| compound | system | theory | remark | surface stress along the cell's 5.08 Å edge (positive if tensile) [N/m] | surface stress perpendicular to the cell's 5.08 Å edge (positive if tensile) [N/m] | magnitude of the shear surface stress along the cell's 5.08 Å edge [N/m] |
|---|---|---|---|---|---|---|
| a free-standing (010) film of 4 cation layers cut from polar orthorhombic (Pca21) ZrO2 | polar axis c, bare | r2SCAN+rVV10 | not checked against measurements | -2.37 | 0.89 | 0.01 |